{"formula": "reaction Al(Me-amd)(CH3)* → Al(CH3)* + Me-amd* on Ru(10-11)", "case": "Me-amd: N,N'-dimethylacetamidinate", "xc": "harmonic transition-state theory on rev-vdW-DF2", "remark": "this method missed its lab check on barriers", "lg(k_fwd/s⁻¹) at 200 °C": 9.1, "lg(k_fwd/s⁻¹) at 300 °C": 9.8, "lg(k_fwd/s⁻¹) at 400 °C": 10.2, "log10(k_rev/s⁻¹) at 300 °C, per site at unit coverages": 6.5}